Task: estimate the r²SCAN+rVV10 result for one He atom in amorphous phase of WO3 (at one cell's bottleneck, centred 4.13 Å from the nearest atom of the undisturbed glass, closest contact He to O 4.14 Å, at the transition state) (remark: a learned potential made the glass; its cells are open ones, with large voids; the barrier is only a lower bound for its path; a lower path may be missing; the top is approximate, as no saddle converged).
Answer: q_Bader(He) 0.00 e, maximum atomic displacement of the glass 0.01 angstrom and glass strain energy 0.00 eV

Task: estimate the r²SCAN result for He bound to the Hf vacancy in hafnium nitride (Fm-3m) (He next to 6 N).
Answer: He Bader charge -0.06 e and Bader atomic volume of helium 5.5 Å^3

Q: What does r²SCAN give for He bound to the Si vacancy in zirconium disilicide (Cmcm) (the lowest of the inequivalent Si sites, He next to 4 Zr and 6 Si)?
A: The He Bader charge is -0.11 e and the Bader atomic volume of helium is 5.9 Å^3.

Q: What does r²SCAN give for He migration by the interstitial mechanism in Pd2Si (P-62m) (at the highest saddle for diffusion within the (001) plane, He next to 3 Pd)?
A: The He Bader charge is -0.08 e and the Bader atomic volume of helium is 4.0 Å^3.

Q: What does RPBE give for interstitial He in cobalt (P6_3/mmc) (ferromagnetic, another low site, He next to 4 Co, 1.39 Å from the nearest ideal Co site)?
A: The He Bader charge is -0.13 e, the Bader atomic volume of helium is 3.6 Å^3, the atomic magnetic moment of helium is 0.02 Bohr magnetons and the defect-induced change in the total magnetic moment is -0.2 Bohr magnetons.